{"formula": "PtSeTe", "sg": "P3m1", "case": "(11-20) surface, 5.9 Å film", "xc": "PBE", "work function [eV]": 5.04}
{"formula": "Te2Ti", "case": "Sb_Ti center in a sheet, 25% Sb", "xc": "LDA", "density of states within about 0.4 eV of the Fermi level [states/eV per atom]": 0.489}
{"formula": "InN2Sc", "case": "(11-20)-oriented film, about 8 Å thick ({110} on the underlying cubic axes)", "xc": "HSE06", "ionization potential [eV]": 4.43}
{"formula": "Mg3S2Se", "sg": "P-3m1, No. 164", "case": "As_Se center, 1 in 4", "xc": "RPBE", "remark": "doubtful: the moment doesn't fit the electron count, so bands are partly filled on this k-mesh", "net spin moment of the cell [μB]": 0.558, "largest spin moment on one atom [μB]": 0.136}
{"formula": "alpha-O3W", "sg": "P4/nmm, No. 129", "case": "Nb_W center, 12.5% Nb", "xc": "PBE", "lattice constant a [Å]": 5.369, "lattice constant c [Å]": 4.015, "mean distance from the doped site to its 5 nearest neighbours [Å]": 1.935, "change in volume per atom [%]": 1.138}
{"formula": "LaO4Sb(001) surface", "sg": "Pbcn, No. 60", "case": "7.7 Å film", "xc": "PBEsol", "computed smallest direct gap [eV]": 2.231}
{"formula": "InN3ScY", "sg": "P3m1, No. 156", "case": "neutral Sc_In center, 24-atom cell, from the pure elements", "xc": "PBE", "remark": "doubtful: it includes the strain energy of another functional's geometry", "formation energy [eV]": -4.58}
{"formula": "HfTi2(110) surface", "sg": "C2/m, No. 12", "case": "5.7 Å film", "xc": "LDA", "surface energy [J/m2]": 2.12}